Simulation summary

Task: estimate the HSE06 result for the neutral V_Lu defect in RuLuNaH6 (#216) (vs. pure elements, 36 atoms/cell) (remark: doubtful: it includes the strain energy of another functional's geometry).
Answer: ΔEf 9.15 eV

Q: What does HSE06 give for a neutral O vacancy (site 1 of 3) in SrIrZnO5 (C2/c) (32-atom cell, from the pure elements) (remark: doubtful: it includes the strain energy of another functional's geometry)?
A: The ΔEf is 2.12 eV.

Task: estimate the r2SCAN result for the neutral V_Pt defect in a sheet of PtAcI (vs. pure elements, 24 atoms/cell).
Answer: ΔEf 1.85 eV

Task: estimate the HSE06 result for the neutral Zn_Se defect (site 2 of 3) in ordered ZnS0.5Se0.5 (#1) (vs. pure elements, 36 atoms/cell) (remark: doubtful: it includes the strain energy of another functional's geometry).
Answer: ΔEf 5.02 eV

Q: What does r2SCAN give for the neutral As_Al defect (next to 2 As and 2 Sb) in Al3InAs3Sb (#5) (vs. pure elements, 48 atoms/cell)?
A: The ΔEf is 2.23 eV.

Q: What does r2SCAN give for the neutral V_As defect (site 3 of 8) in ordered Ga0.25Al0.75As (#8) (vs. pure elements, 32 atoms/cell)?
A: The ΔEf is 4.28 eV.

Q: What does PET-OMat-S (machine-learned potential) give for the neutral V_Pd defect (site 3 of 5) in In3AuPd12 (#123) (vs. pure elements, 32 atoms/cell)?
A: The ΔEf is 0.99 eV.

Task: estimate the PBEsol result for the neutral V_Sn defect in SnPb3S4 (#166) (vs. pure elements, 32 atoms/cell).
Answer: ΔEf 1.66 eV

Task: estimate the HSE06 result for the neutral V_Si defect in Ni4Ti3Ge2Si2 (#12) (vs. pure elements, 33 atoms/cell) (remark: doubtful: it includes the strain energy of another functional's geometry).
Answer: ΔEf 3.27 eV

Q: What does PET-MAD-S 1.6 (machine-learned potential) give for the neutral V_Pb defect (site 2 of 3) in Pb3MgS3Se (#1) (vs. pure elements, 32 atoms/cell)?
A: The ΔEf is 2.01 eV.

Q: What does r²SCAN+SOC give for the neutral H_i defect in Pt12W (#204) (W-rich limit, 26-atom supercell) (remark: doubtful: it includes the strain energy of another functional's geometry)?
A: The ΔEf is 0.26 eV.

Q: What does PBEsol give for the neutral C_i defect in Pt7Ru5 (#8) (Pt-rich limit, 36-atom supercell)?
A: The ΔEf is 1.63 eV.